First-principles data

Within GGA-PBEsol, a neutral Ti-on-Ni antisite in BaTiNiP2 in I-4m2 (25-atom cell, from the pure elements) is found to have an E_f of 0.55 eV.
Within r²SCAN, the (11-20) surface of hexagonal USi2 (6.0 Å thick) is found to have a work function of 3.82 eV. As measured, USi2 (phase not stated) has a work function of 3 eV (thermionic emission).
Within r²SCAN, neutral antisite zinc on the cadmium sublattice (Zn_Cd) (site 1 of 2) in Cd3ZnO4 in Cmmm (32-atom simulation cell, with respect to the elemental phases) is found to have an E_f of -0.35 eV.
Within CHGNet 0.3.0 (machine-learned potential), cubic YSn3 is found to have a mean atomic volume of 26.2 Å³/atom.
Within GGA-PBEsol, the (010) surface of GaAlNSb in Cc (11.2 Å film) is found to have an E_vac − E_CBM of 3.99 eV.
Antimony at the silicon position (Sb_Si) in LiGaSi2O6 in C2/c (on 1 of 8 sublattice sites) was studied in MACE-MPA-0 (machine-learned potential), where its substitution energy E_sub equals 5.85 eV.
Chlorine at the sulfur position (Cl_S) in a sheet of Mo2SSe2Te (on 1 of 6 sublattice sites) was studied in r²SCAN+D3(BJ)-ATM (remark: doubtful), where its substitution energy E_sub equals 1.24 eV.
Within HSE, a neutral vacancy on the oxygen sublattice (V_O) (site 3 of 8) in Ti3SiO8 in Pm (24-atom simulation cell, with respect to the elemental phases) (remark: doubtful: it includes the strain energy of another functional's geometry) is found to have an E_f of 5.93 eV.
The (100) surface of Sc3Se2S in Immm (3.7 Å film) was studied in r²SCAN+SOC, where its theoretical Eg equals 0.00 eV.
Within GGA-PBEsol, the (100) surface of Cs4TeHI in I4mm (14.1 Å thick) is found to have an E_vac − E_CBM of 1.55 eV.
Within HSE, a (110) film of YScAuAg (approximately 10 Å thick) is found to have a work function of 3.44 eV.
AgPt3Au4Al8 in P1 was studied in r²SCAN, where its average DOS within approximately ±0.4 eV of the Fermi level equals 0.191 states/eV per atom.
Within N12, Cs2Rb4Au6SbAs3 in Pm is found to have a formation energy per atom of -0.40 eV/atom.
Within PET-MAD-S 1.6 (machine-learned potential), Pd2Bi in Cmc2_1 is found to have a GH of 19.51 GPa, a Hill-averaged Young's modulus of 55.26 GPa, a Poisson's ratio from the Hill-averaged bulk and shear moduli of 0.416, a polycrystalline longitudinal elastic wave velocity vl of 3.348 km/s, a transverse sound velocity vt of the polycrystalline aggregate of 1.266 km/s and a Debye temperature (elastic) of 159.8 K.
Within r²SCAN, rhenium at the manganese position (Re_Mn) in MnFeSi2 in Fm-3m (on 1 of 8 sublattice sites) is found to have an average DOS within approximately ±0.4 eV of the Fermi level of 0.691 states/eV per atom.
Within EAM (force field), Au3Cu7 in C2/m (remark: without LO-TO splitting) is found to have a highest optical phonon frequency at Γ of 229 cm⁻¹.
Within GGA-PBEsol, a neutral vacancy on the tin sublattice (V_Sn) in YPdSn in P31m (calculated in a cell of 27 atoms) is found to have an average DOS within approximately ±0.4 eV of the Fermi level of 0.479 states/eV per atom.
Within EAM (force field), Ti2MoAl8Ni in P3m1 is found to have a GH of 27.50 GPa, a Hill-averaged Young's modulus of 73.24 GPa, an elastic stiffness constant C11 of 108.9 GPa, an elastic stiffness constant C12 of 50.59 GPa, an elastic stiffness constant C13 of 55.04 GPa and an elastic stiffness constant C33 of 114.7 GPa.
Rhenium at the manganese position (Re_Mn) (site 1 of 2) in Ti4Mn3Rh in Pmmm (on 1 of 12 sublattice sites) was studied in optPBE-vdW, where its average DOS within approximately ±0.4 eV of the Fermi level equals 0.884 states/eV per atom, its DOS spin polarization near EF equals -29.70 %, its total magnetization of the cell equals 3.848 μB and its largest local magnetic moment (spin contribution) equals 0.778 μB.
Ga2GeO5 in Pnnm was studied in HSE (remark: doubtful: it includes the strain energy of another functional's geometry), where its formation energy per atom equals -1.87 eV/atom.
Within rev-vdW-DF2, TiBrClI in P21/m is found to have a formation energy per atom of -1.48 eV/atom.
MgBeC2N4 in C222 was studied in GGA-PBEsol, where its excess enthalpy over a mechanical mixture of I-4m2 BeCN2 and I-4m2 MgCN2 equals -1.875 meV/atom.
AgCu3 in R-3m was studied in r²SCAN, where its mean atomic volume equals 13.1 Å³/atom.
Se substituting for Cl in Na3CrCl6 in P-31c (1 in 24) was studied in GGA-PBEsol, where its total magnetization of the cell equals 11 μB and its largest local magnetic moment (spin contribution) equals 2.746 μB.